[rev-vdW-DF2] I2(ads) → 2 I(ads) on Ni/Si-terminated NiSi(111), O precoverage 13.0 nm⁻², simulation cell of 1.16 nm² in the surface plane (remark: this method missed its lab check on clean surfaces' barriers; the surface itself rearranges; the layer rearranges into a lower form than its reference; an adsorbed state may be short-lived; the layer has a lower arrangement that the search missed; counts from the reactant's rearranged layer; the top may be too high, as its layer is in a higher form than the reactant's; may include a further rebuilding of the surface; only an estimate, as no saddle converged): energy barrier for the surface reaction from the adsorbed initial state = 0.19 eV
[optB88-vdW//rev-vdW-DF2] the reaction H2O* → OH* + H* on Ru(0001) precovered with 2.9 PF3 per nm², 1.02 nm² cell (remark: the same calculation in rev-vdW-DF2 missed its lab check on clean surfaces' barriers): energy barrier for the surface reaction from the adsorbed initial state = 0.97 eV, reverse activation barrier from the separately adsorbed products = 1.29 eV, coverage-induced shift of the transition-state energy from its clean-surface value, both relative to the gas phase = -0.02 eV
[RPBE//rev-vdW-DF2] CH₃CH₂CH₃* → CH₃CHCH₃* + H* on the Al-terminated Ni₂Al₃(101̄1) surface (remark: the reactant is unbound in this method, so this means little): energy barrier for the surface reaction from the adsorbed initial state = 1.25 eV
[optB88-vdW//rev-vdW-DF2] CH₃CH(CH₃)OH* decomposition to CH₃C(CH₃)OH* and H* on the (111) face of iridium carrying 3.1 acetylacetonate groups per square nanometer, 1.61 nm² cell, acac: acetylacetonate (remark: the same calculation in rev-vdW-DF2 missed its lab check on clean surfaces' barriers; the layer has a lower arrangement that the search missed; the layer rearranges into a higher form than its reference, and a lower one may exist; the search may have missed a lower arrangement of the layer; a lower path, on which other bonds change too, may exist; the barrier may be too low, as DFT didn't follow the whole path): energy barrier for the surface reaction from the adsorbed initial state = 1.90 eV, transition-state energy relative to the gas-phase reactant = 1.35 eV
[rev-vdW-DF2] cyclo[CCCHCH(O)CH]_ad → CHCCCHCHO_ad on the (100) surface of Rh (remark: this method missed its lab check): energy barrier for the surface reaction from the adsorbed initial state = 1.15 eV
[rev-vdW-DF2] the reaction Si2H6* → SiH3SiH2* + H* on Si-terminated tetragonal WSi2(112) precovered with 14.5 Si per nm², 1.24 nm² cell (remark: this method missed its lab check on clean surfaces' barriers; the surface itself rearranges; the layer rearranges into a lower form than its reference; an adsorbed state may be short-lived; the search may have missed a lower arrangement of the layer): energy barrier for the surface reaction from the adsorbed initial state = 0.36 eV
[r2SCAN+rVV10//rev-vdW-DF2] the reaction SiH3CH3* → SiH2CH3* + H* on Ni-terminated δ-Ni2Si(100) (axes b < a < c) precovered with 7.6 CH3 per nm², 1.05 nm² cell (remark: the same calculation in rev-vdW-DF2 missed its lab check on clean surfaces' barriers; the layer rearranges into a higher form than its reference, and a lower one may exist; the search may have missed a lower arrangement of the layer; getting through the layer probably has a higher barrier): energy barrier for the surface reaction from the adsorbed initial state = 0.32 eV, transition-state energy relative to the gas-phase reactant = 0.08 eV
[optB88-vdW//rev-vdW-DF2] the reaction C2H6* → C2H5* + H* on Al-terminated NiAl(100) (remark: the same calculation in rev-vdW-DF2 missed its lab check): energy barrier for the surface reaction from the adsorbed initial state = 0.93 eV, transition-state energy relative to the gas-phase reactant = 0.70 eV
[r2SCAN+rVV10//rev-vdW-DF2] the reaction Co(EtCp)2* → Co(cyclo[C(CHCH3)CHCHCHCH])(EtCp)* + H* on Si-terminated CoSi2(111) precovered with 6.1 Co per nm², 1.49 nm² cell (remark: the same calculation in rev-vdW-DF2 missed its lab check on clean surfaces' barriers; may include the slab's own magnetism): energy barrier for the surface reaction from the adsorbed initial state = 0.46 eV, transition-state energy relative to the gas-phase reactant = -1.46 eV
[RPBE//rev-vdW-DF2] Mo((CH₃)₃CN)2(N(CH₃)₂)2* → Mo((CH₃)₃CN)2(CH₃NCH₂)(N(CH₃)₂)* + H* on Mo(321) at an Si precoverage of 5.4 nm⁻², simulation cell of 1.67 nm² in the surface plane (remark: the reactant is unbound in this method, so this means little): energy barrier for the surface reaction from the adsorbed initial state = 0.58 eV
[optB88-vdW//rev-vdW-DF2] Hf(NH)I₄(ads) → HfI₄(ads) + NH(ads) on mixed-terminated (Hf/N) HfN(100) (remark: the same calculation in rev-vdW-DF2 missed its lab check; the saddle has no imaginary mode on a rigid slab): energy barrier for the surface reaction from the adsorbed initial state = 1.95 eV
[r2SCAN+rVV10//rev-vdW-DF2] AlHCl₂* → AlHCl* + Cl* on D0₂₃-ZrAl₃(110), Al-terminated (remark: the same calculation in rev-vdW-DF2 missed its lab check): energy barrier for the surface reaction from the adsorbed initial state = 0.33 eV, transition-state energy relative to the gas-phase reactant = -2.01 eV